First-principles data

[SOGGA] InSnBi (space group I4mm), (100) surface, 3.6 Å film: mean density of states in a window of roughly ±0.2 eV centred on EF = 0.604 states/eV per atom